Simulation summary

PET-OMAD-S (machine-learned potential) gives SbTe [P6$_3$/mmc] (started as wurtzite) an energy relative to the P-3m1 structure of 298.9 meV/atom. LDA gives BiTe [R$\bar{3}$m] (remark: doubtful: it includes the strain energy of another functional's geometry) an energy relative to the P-3m1 structure of 92.17 meV/atom. PBE predicts that SnSi$_2$ [P6/mmm] (remark: doubtful: it includes the strain energy of another functional's geometry) has an energy relative to the P-3m1 structure of 232.0 meV/atom. rSCAN predicts that MoRu [Pm-3m] (remark: doubtful: it includes the strain energy of another functional's geometry) has an energy relative to the P-3m1 structure of 160.9 meV/atom. PBE predicts that Cd$_2$SeTe [P3m1] has an energy relative to the P-3m1 structure of -104.6 meV/atom. PBEsol predicts that RhCo [Pm$\bar{3}$m] (remark: doubtful: it includes the strain energy of another functional's geometry) has an energy relative to the P-3m1 structure of 135.3 meV/atom. Stillinger-Weber (force field) predicts that HgZnSe$_2$ [P$\bar{4}$m2] (remark: doubtful: it includes the strain energy of another functional's geometry) has an energy relative to the P-3m1 structure of -395.5 meV/atom.